CrSrF5 (P212121) | r²SCAN+U | mean combined spin moment of each Cr atom and the polarization it induces 3 μ_B
EuRbCl3 (R3c) | r²SCAN+U | mean combined spin moment of each Eu atom and the polarization it induces 6.97 μ_B
La2CrC2 (P42/mnm) | r2SCAN | mean combined spin moment of each Cr atom and the polarization it induces 0.93 μ_B
Pt2Pd2Rh (C2/m) | r2SCAN | mean combined spin moment of each Rh atom and the polarization it induces 1.13 μ_B | mean combined spin moment of each Pd atom and the polarization it induces 0.36 μ_B | mean combined spin moment of each Pt atom and the polarization it induces 0.43 μ_B
CuSr2O2Cl2 (I4/mmm) | r2SCAN | mean combined spin moment of each Cu atom and the polarization it induces 0.63 μ_B
GaCu2TbSr2O7 (Ima2) | r2SCAN | mean combined spin moment of each Cu atom and the polarization it induces 0.63 μ_B
AgPbMn2Cl8 (P-1) | r2SCAN | mean combined spin moment of each Mn atom and the polarization it induces 4.49 μ_B
EuS2C2N2 (C2/c) | r²SCAN+U | mean combined spin moment of each Eu atom and the polarization it induces 6.99 μ_B
AgSrF4 (I41/a) | r2SCAN | mean combined spin moment of each Ag atom and the polarization it induces 1 μ_B
V2GaTe4 (C2/m) | r2SCAN | mean combined spin moment of each V atom and the polarization it induces 2.07 μ_B
BaCoSe2O6 (C2/c) | r²SCAN+U | mean combined spin moment of each Co atom and the polarization it induces 3 μ_B
GeVO2 (C2/m) | r2SCAN | mean combined spin moment of each V atom and the polarization it induces 1.79 μ_B
CrF3 (Pm-3m) | r²SCAN+U | mean combined spin moment of each Cr atom and the polarization it induces 3 μ_B
FeAgO2 (C2/c) | r²SCAN+U | mean combined spin moment of each Fe atom and the polarization it induces 5 μ_B
NbFeAl2 (P4/mmm) | r2SCAN (remark: With all its spins parallel, the crystal lies 22 meV per spin above this order in r2SCAN, which is far more than in the model. So its spins don't follow the model, and none of these values can be relied on) | mean combined spin moment of each Fe atom and the polarization it induces 1.06 μ_B
BiMnO5As (P-1) | r²SCAN+U | mean combined spin moment of each Mn atom and the polarization it induces 5 μ_B